DFT results

LaNi$_{2}$GeN (100) in Cmcm, No. 63, 3.7 Å thin film; vdW-DF-C09; E$_{vac}$ − E$_{F}$: 3.0 eV
LaIrAl$_{2}$ (001) in Cmcm, No. 63, 11.0 Å thin film; vdW-DF-C09; E$_{vac}$ − E$_{F}$: 3.6 eV
Ti4PdS8 in I-4m2, (001) surface, 9.9 Å film; TM (remark: doubtful); E$_{vac}$ − E$_{F}$: 5.3 eV
ScHf$_{5}$C$_{6}$, (010) thin film, ~10 Å thick ({110} of the parent cubic lattice); HSE06; E$_{vac}$ − E$_{F}$: 3.7 eV
HfVS2Se2, sheet; HSE06 (remark: doubtful); E$_{vac}$ − E$_{F}$: 6.0 eV
HfNbAg (100) in P4/nmm, No. 129, 6.8 Å thin film; PBEsol; E$_{vac}$ − E$_{F}$: 3.8 eV
RhCu in I41/amd, (001) surface, 11.1 Å film; LDA; E$_{vac}$ − E$_{F}$: 5.1 eV
CaFeC, (100) thin film, slab thickness of about 12 Å, indexed in the ordered cell, Ca atoms nearest the surface replaced with Y; PBEsol; E$_{vac}$ − E$_{F}$: 3.7 eV
FeNb$_{2}$S$_{6}$, isolated sheet; MS-B86bl; E$_{vac}$ − E$_{F}$: 5.5 eV
VFeGa, (110) thin film, approximately 10 Å thick, with Zn on the outermost Ga sites; r²SCAN (remark: doubtful); E$_{vac}$ − E$_{F}$: 4.8 eV
NbInS2 in P-6m2, (11-20) surface, 6.6 Å film; PBEsol; E$_{vac}$ − E$_{F}$: 4.3 eV
Nb$_{4}$ZnSi (101) in P4/mcc, No. 124, 7.8 Å thin film; PBEsol; E$_{vac}$ − E$_{F}$: 4.1 eV
CuSn$_{2}$As$_{3}$ (010) in Cc, No. 9, 12.4 Å thin film; r²SCAN; E$_{vac}$ − E$_{F}$: 4.6 eV
AgCu$_{4}$Al$_{3}$ (11$\bar{2}$0) in P3m1, No. 156, 5.5 Å thin film; r²SCAN; E$_{vac}$ − E$_{F}$: 4.2 eV
Rh$_{3}$Pt (110) in P4/mmm, No. 123, 7.6 Å thin film; PBEsol; E$_{vac}$ − E$_{F}$: 5.4 eV
ScZrZn$_{3}$, (010) thin film, slab thickness of about 13 Å, indexed in the ordered cell, Sc atoms nearest the surface replaced with Mg; PBEsol; E$_{vac}$ − E$_{F}$: 3.7 eV